{"formula": "monoclinic CsAu2F7", "sg": "C2/c, no. 15", "case": "(001) surface, slab thickness = 12.6 Å", "xc": "DFT-PBEsol", "ionization energy [eV]": 7.7}
{"formula": "SrMg2Rh2", "sg": "P4/mbm", "xc": "rMGGAC", "density of states within about 0.2 eV of the Fermi level [states/eV per atom]": 0.328}
{"formula": "hexagonal TiPdGe", "sg": "P6_3mc, no. 186", "case": "(11-20) surface, slab thickness = 6.3 Å", "xc": "DFT-PBEsol", "surface energy [J/m²]": 1.9}
{"formula": "hexagonal CaY2Ag6", "sg": "P6/mmm, no. 191", "case": "(10-10) surface, slab thickness = 7.0 Å", "xc": "hybrid DFT (HSE06)", "remark": "doubtful: it includes the strain energy of another functional's geometry", "surface energy [J/m²]": 0.9}